DFT results

| Formula | Theory | Remark | Result |
|---|---|---|---|
| bare AlN(10-10) | r2SCAN+rVV10 | a thin slab's edges, which may be those of its other face | VBM vs. vacuum -5.83 eV; energy of the bottom of the conduction band, with the vacuum level as zero -2.68 eV |
| hydroxylated rutile SnO2(110), with 4.7 terminal OH and 4.7 bridging OH per nm² | HSE06//r2SCAN+rVV10 | a thin slab's edges, which may be those of its other face | VBM vs. vacuum -8.39 eV; energy of the bottom of the conduction band, with the vacuum level as zero -5.00 eV |
| bare monoclinic ZrO2(-111) | HSE06//r2SCAN+rVV10 | a thin slab's edges, which may be those of its other face | VBM vs. vacuum -7.54 eV; energy of the bottom of the conduction band, with the vacuum level as zero -2.34 eV |
| free-standing monolayer 1T-ZrS2 | rev-vdW-DF2 | such values missed their lab check | valence band maximum vs. vacuum -6.59 eV |
| amorphous Si3N4 with 4.3 NH2 and 4.3 NH per nm² | r2SCAN+rVV10 | one small patch, and a learned potential made the glass; the surface is metastable, as it has a lower form; a thin slab's edges, which may be those of its other face | VBM vs. vacuum -4.51 eV |
| bare GaN(10-10) | r2SCAN+rVV10 | a thin slab's edges, which may be those of its other face | VBM vs. vacuum -5.85 eV; energy of the bottom of the conduction band, with the vacuum level as zero -3.89 eV |
| α-cristobalite SiO2(101) with 2.4 OSiMe3 and 2.4 OH per nm² | HSE06//r2SCAN+rVV10 | one of several forms of this termination; a thin slab's edges, which may be those of its other face | VBM vs. vacuum -7.51 eV |
| Ge(100)-(2×1), with one Cl on each dimer atom | r2SCAN+rVV10 | a thin slab's edges, which may be those of its other face | VBM vs. vacuum -6.38 eV; energy of the bottom of the conduction band, with the vacuum level as zero -5.09 eV |
| free-standing monolayer BiOCl | dielectric-dependent range-separated hybrid r2SCAN | such values missed their lab check | valence band maximum vs. vacuum -8.81 eV |
| 4H-SiC(0001), with one H on each top Si atom | r2SCAN+rVV10 | a thin slab's edges, which may be those of its other face | VBM vs. vacuum -6.14 eV; energy of the bottom of the conduction band, with the vacuum level as zero -3.30 eV |
| Si(111), with one H on each top Si atom | HSE06+D3(BJ)//r2SCAN+rVV10 | a thin slab's edges, which may be those of its other face | valence band maximum relative to the vacuum level -5.15 eV; conduction band minimum relative to the vacuum level -3.44 eV |
| monolayer WS2 | r2SCAN+rVV10 | a thin slab's edges, which may be those of its other face | valence band maximum relative to the vacuum level -5.95 eV; conduction band minimum relative to the vacuum level -3.98 eV |
| free-standing monolayer WSSe (Janus 2H) | r2SCAN+rVV10 | such values missed their lab check | valence band maximum vs. vacuum -5.67 eV |
| hydroxylated α-Al2O3(0001), with 15.3 bridging OH per nm² | HSE06//r2SCAN+rVV10 | a thin slab's edges, which may be those of its other face | VBM vs. vacuum -6.31 eV |
| free-standing monolayer MoSi2N4 | HSE06 | such values missed their lab check | valence band maximum vs. vacuum -5.79 eV |
| amorphous HfO2 with 6.7 OH per nm² | HSE06//r2SCAN+rVV10 | one small patch, and a learned potential made the glass; a thin slab's edges, which may be those of its other face | VBM vs. vacuum -6.37 eV |
| GaAs(100)-(2×2), ending in As dimers with one H each | r2SCAN+rVV10 | a thin slab's edges, which may be those of its other face | VBM vs. vacuum -4.94 eV; energy of the bottom of the conduction band, with the vacuum level as zero -3.65 eV |